DFT results

Formula; Case; Method; d(Si-In) of the new bond, product [Å]; d(Si-As) of the new bond, product [Å]
clean InAs (110); "reaction Si2H6(g) → SiH3* + SiH3* (dissociative adsorption; SiH3 goes to the In atom and SiH3 to the As atom) at two bonded surface atoms (bare In and bare As), A = 1.57 nm² per surface cell"; r²SCAN+rVV10; 2.59; 2.34